tetragonal La2RuAlO6 (space group P4/mmm)
functional: vdW-DF
electronic density of states near the Fermi level (within about 0.2 eV): 0.292 states/eV per atom
spin polarisation in the vicinity of the Fermi level: 3.66 %

trigonal Sn2GePb (space group P3m1)
functional: SCAN
electronic density of states near the Fermi level (within about 0.2 eV): 0.186 states/eV per atom
average Fermi velocity: 4.143 10⁵ m/s

orthorhombic In4O4TeSe (space group Cmmm)
functional: LAK
electronic density of states near the Fermi level (within about 0.2 eV): 0.194 states/eV per atom

hexagonal gallium(II) selenide (GaSe) (space group P6_3/mmc)
functional: r²SCAN+rVV10
electronic density of states near the Fermi level (within about 0.2 eV): 0.264 states/eV per atom
average Fermi velocity: 9.262 10⁵ m/s